{"compound": "initially bare Al(100), after adsorbing 12.6 F per nm²", "system": "1.27 nm² cell", "method": "r2SCAN+rVV10", "remark": "a rebuilt layer, which a real surface needn't reach; from a provisional projection", "avg. ICOHP (Al–Al back bonds, intact), before modification, surface Al binding 1 added F [eV]": -1.99, "back-bond strength as mean ICOHP after modification, intact Al–Al bonds of surface Al bonded to 1 added F [eV]": -1.88}